First-principles data

Calculations on PdAuIn2 in Fm-3m, no. 225 with OFR2 yield a volume per atom of 18.3 Å3/atom.

Calculations on MgZn3STe3 in Pmm2, no. 25 with DFT-r2SCAN yield an ε∞ (isotropic average) of 6.604 and a n∞ (orientational average) of 2.570.

With DFT-HSE06, we obtain for ZnMoN2 in P6_3/mmc, no. 194 a volume per atom of 9.7 Å3/atom.

With DFT-PBEsol, we obtain for CsRbH4N2 in Pm, no. 6 (+3% biaxial strain in the (001) plane, other dimensions held) a strain energy per atom of 1.898 meV atom⁻¹ and a mean in-plane stress σ∥ (positive = tensile) of 0.444 GPa.

With SevenNet-0 (machine-learned potential), we obtain for Zn5SnSi in P4/mmm, no. 123 a lowest q = 0 optical phonon frequency ν_opt (minus sign if imaginary) of -28.54 1/cm.

Calculations on Sc2YAlO6 in R-3, no. 148 with DFT-PBEsol yield a static k value of 16.0.

With DFT-HSE06, we obtain for MgNb2Ni3 in P4/mmm, no. 123 (+0.8% biaxial strain in the (001) plane) a lowest q = 0 optical phonon frequency ν_opt (minus sign if imaginary) of 94.07 1/cm.

With PET-OMat-S (machine-learned potential), we obtain for In4GaAsSb4 in R3m, no. 160 (at 3 GPa) (remark: without LO-TO splitting) an ω_max(Γ) of 213 1/cm.